Task: estimate the r2SCAN meta-GGA result for rhombohedral Sc2IrZn16 (#160).
Answer: formation energy from the elements -0.24 eV per atom

Task: estimate the r2SCAN+rVV10 result for GeS (Cmcm).
Answer: S NQCC (absolute value) 0.164 MHz and highest NQR transition frequency for S 0.088 MHz

Task: estimate the r2SCAN+rVV10 result for monoclinic Ca3Al2Sb4 (#15).
Answer: average volume per atom 29.4 Å³ per atom

Task: estimate the r2SCAN meta-GGA result for Ba4SrHf5O15 (R-3m).
Answer: EFG tensor eigenvalue Vzz for Sr -0.80 ×10²¹ V/m², EFG asymmetry parameter η at the Sr site 0.00, Sr NQCC (absolute value) 5.92 MHz and highest NQR transition frequency for Sr 0.986 MHz

Task: estimate the r2SCAN meta-GGA result for rhombohedral K4Rh3IrO8 (#166).
Answer: average volume per atom 12.7 Å³ per atom

Q: What does r2SCAN meta-GGA give for tetragonal SrMgPd (#129)?
A: The Pd 4d PDOS per atom integrated over occupied states is 9.7 and the Pd 4d-band center vs. EF (occupied states) is -2.97 eV.

Q: What does r2SCAN+rVV10 give for monoclinic LiPbGdSe3 (#12)?
A: The density of states effective mass for electrons is 0.41 m_e, the effective conduction band density of states (300 K) is 6.6e+18 cm⁻³, the separation between the lowest conduction band and the next one of the same spin is 0.23 eV, the mh is 0.52 m_e, the mdh* is 0.72 m_e and the valence-band effective DOS at 300 K is 1.5e+19 cm⁻³.

Task: estimate the r2SCAN meta-GGA result for rhombohedral SrCu4As2 (#166).
Answer: Bader partial charge averaged over Sr sites 1.39 e, Bader partial charge averaged over Cu sites 0.12 e and Bader partial charge averaged over As sites -0.93 e

Task: estimate the r2SCAN meta-GGA result for cubic Ru2AlGe (#225).
Answer: ε2^inter(0.5 eV) 14, ε2^inter(0.75 eV) 4.1, ε2^inter(1 eV) 2.0, ε2^inter(1.25 eV) 1.3, ε2^inter(1.5 eV) 1.5 and ε2^inter(2 eV) 5.7

Q: What does r2SCAN meta-GGA give for Y3SiS2 (Immm)?
A: The calculated band gap is 0.00 eV.

Task: estimate the r2SCAN+rVV10 result for tetragonal Y5CuTe4 (#87).
Answer: ρλ product along the least favorable axis 60.3 ×10⁻¹⁶ Ω m²

Q: What does r2SCAN+rVV10 give for triclinic Pb(HF)2(AsF6)2 (#2)?
A: The calculated smallest direct band-gap energy Eg,dir is 6.14 eV and the calculated band-gap energy (incl. SOC) is 5.86 eV.